DFT results

With PBEsol, we obtain for MgCdVO4 in Cm, #8 a frequency of the lowest Γ-point optical mode (negative values denote imaginary frequencies) of 75.30 cm⁻¹.

Calculations on Ga5As4Sb in Imm2 with GFN1-xTB (tight binding) (remark: without LO-TO splitting) yield a highest optical phonon frequency at Γ of 230 cm⁻¹.

Calculations on Eu4SSe2Te in Cmmm, #65 with HSE06 yield a mean atomic volume of 30.6 Å3/atom.

With r2SCAN, we obtain for HfZrTi2Nb2N6 in Amm2, #38 a calculated electronic band gap of 0.00 eV.

With PBEsol, we obtain for GaAlS2Se in Cm, #8 (ε_biax = +1% in the (100) plane) a strain-induced change in total energy of 1.047 meV/atom and a ⟨σ∥⟩ (tension positive) of 0.840 GPa.

Calculations on BaBi2O4 in C2/m, #12 (under 1.5 GPa) with MACE-MPA-0+D3(BJ) (machine-learned potential) (remark: without LO-TO splitting) yield a highest optical phonon frequency at Γ of 640 cm⁻¹.

Calculations on SrCuNiP2 in I-4m2 with rSCAN yield an E_f of -0.72 eV/atom.

Calculations on zinc-blende InP in F-43m with r2SCAN yield a directionally averaged lattice thermal conductivity κL at 300 K of 76.71 W/(m·K) and a mean phonon thermal conductivity κph at 300 K, excluding phonon-isotope scattering of 77.55 W/(m·K). Measurements on it find a thermal conductivity of 0.68 W/(cm K) (300 K, n-type).

With MACE-MPA-0 (machine-learned potential), we obtain for NiPdZn5 in P4/mmm, #123 (remark: doubtful: it relaxed to a cell whose proportions differ from the given one's by over 8%) a frequency of the lowest Γ-point optical mode (negative values denote imaginary frequencies) of 75.89 cm⁻¹.

Calculations on ordered Ba0.875Ca0.125O in P-6m2, #187 with PBEsol+D3(BJ) yield a me* of 0.56 m₀.

With PET-MAD-S 1.6+D3(BJ) (machine-learned potential), we obtain for Bi4P2S3 in P-3m1 a mean atomic volume of 25.2 Å3/atom.

With HISS, we obtain for Y2TiRh3 in P4/mmm (on the lattice of Sc2TiRh3) a calculated electronic band gap of 0.00 eV.

Calculations on HfTiSi in P4/nmm with N12 yield a frequency of the lowest Γ-point optical mode (negative values denote imaginary frequencies) of 113.4 cm⁻¹.

Calculations on ZnPt2In in Pmm2, #25 with HSE06 yield a frequency of the lowest Γ-point optical mode (negative values denote imaginary frequencies) of 42.67 cm⁻¹.

Calculations on InGa6P7 in R3m (-1% biaxial strain in the (0001) plane) with PBEsol (remark: without LO-TO splitting) yield a highest optical phonon frequency at Γ of 390 cm⁻¹.

Calculations on CsKSe in P42/mmc, #131 with r2SCAN (remark: without LO-TO splitting) yield a highest optical phonon frequency at Γ of 117 cm⁻¹.